Calculated properties

DFT (PBEsol) run on SrRuSn3 (I4mm) finished: density of states N(E) averaged over approximately EF ± 0.2 eV = 0.708 states/eV per atom
HSE06 hybrid DFT run on MgHfPt2Bi2 (I-42d), (110) surface, 6.8 Å film finished: density of states N(E) averaged over approximately EF ± 0.2 eV = 0.188 states/eV per atom